Simulation summary

We ran PBEsol on Os2 Se1 Si2 Te1 in No. 4 and found that its shear modulus is 110 GPa and its Young's modulus is 269 GPa. We ran r2SCAN+U on AgVO4 in C2/c and found that its shear modulus is 9 GPa and its Young's modulus is 22 GPa. We ran r2SCAN+rVV10 on Th2CdZnAs2N2 in P4/nmm and found that its shear modulus is 48 GPa and its Young's modulus is 120 GPa. When LiSrGaO3 in Cc is calculated with r²SCAN, the shear modulus is 28 GPa and the Young's modulus is 73 GPa. When Mn1 O7 P2 in No. 2 is calculated with r2SCAN+U, the shear modulus is 50 GPa and the Young's modulus is 125 GPa. We ran r²SCAN on Cd4Ta2O9 in Cc and found that its shear modulus is 55 GPa and its Young's modulus is 148 GPa. When Cu1 O3 Ti1 in No. 2 is calculated with r2SCAN+U, the shear modulus is 63 GPa and the Young's modulus is 162 GPa. When La3GeTe2 in Immm is calculated with r2SCAN+D4, the shear modulus is 33 GPa and the Young's modulus is 84 GPa.